Calculated properties

A surface Ru atom (bonded to 9 Ru, and to C of the adsorbate; 1.2 Å below the adsorbate-free surface's top heavy atom) beside the adsorbed product of the step InMe3 → InMe2* + Me* on Ru(0001), with a quarter layer of O in hcp hollows (2×2) (coverage 0.99 per nm²) was studied in PBEsol ΔSCF on r2SCAN+rVV10 geometries (remark: its lab check passed, but had no case like this; the product may have lower forms), where its Ru 3d5/2 core-level binding energy relative to E$_{F}$ (calibrated against one experimental peak) equals 279.66 eV and its Ru 3d5/2 binding energy shift relative to the substrate peak equals -0.33 eV.